First-principles data

Calculations on ordered GaP₀.₄As₀.₄Sb₀.₂ [R3m] (ε_biax = -0.5% in the (101̄0) plane) with HSE06 yield a volume per atom of 22.9 Å³/atom.
Calculations on ordered LiMg₀.₅Hg₀.₅F₃ [R3] (+3% strain along the [0001] axis, no transverse cell relaxation) with PBEsol yield an E_strain of 2.138 meV/atom and an axial stress under uniaxial loading (tensile positive) of 1.957 GPa.